Formula & Symmetry & Method & Rms displacement along one axis at 0 K (B) [Å] & Rms displacement along one axis at 0 K (O) [Å] \\
\hline
B$_{8}$O & Cm, No. 8 & DFT (r2SCAN) & 0.049 & 0.046 \\